Formula; Symmetry; Theory; Result
La2YPdPt2Sn3; Amm2; r²SCAN; DOS at EF with SOC 0.33 per eV per atom
monoclinic V₂Pd₄Au₃; C2/m; r²SCAN; DOS at EF with SOC 0.66 per eV per atom
cubic Sc₂AuIn; Fm3̄m; r²SCAN; DOS at EF with SOC 0.57 per eV per atom
tetragonal MnRuSn₄; I422; r²SCAN; DOS at EF with SOC 0.44 per eV per atom
cubic W₃Cr; Fm3̄m; r²SCAN; "DOS at EF with SOC 0.33 per eV per atom; E_coh (SOC) 6.44 eV/atom"
hexagonal Zr₃C₂Bi; P6₃/mmc; r²SCAN; DOS at EF with SOC 0.33 per eV per atom
tetragonal Tb₂BiO₂; I4/mmm; r²SCAN; DOS at EF with SOC 0.10 per eV per atom
orthorhombic Cu₂Ag₄Au₅; Pbam; r²SCAN; DOS at EF with SOC 0.26 per eV per atom